Simulation summary

According to r2SCAN+rVV10, the antipolar Pbca phase of Hf0.5Zr0.5O2 with Ga substituted on 6.25% of the cation sites and 1.56% of the O sites vacant for charge compensation (polar-phase (001) in-plane lattice, ε∥ = -3%, this phase in its lowest-energy epitaxial orientation, single quasirandom Hf15Zr15Ga2O63 supercell) has an effective coordination number of gallium of 5.2, a mean Ga bond length of 1.990 angstrom, an effective coordination number of hafnium of 6.8, a mean Hf bond length of 2.126 angstrom, an effective coordination number of zirconium of 6.6 and a mean Zr bond length of 2.134 angstrom. According to ωB97M-V/SMD//B3LYP-D4 with 12 explicit outer waters plus a DLPNO-CCSD(T) correction found without them, Cu(H2O)4+ + HS- = Cu(HS)(H2O) + 3 H2O (in aqueous solution) (ligand, in any protonation state: sulfide) (remark: the same calculation in ωB97M-V/SMD missed its lab check; the method's mean absolute error on like measurements is 2.3 log units) has a base-10 logarithm of the binding constant K at 25 °C of 14.6.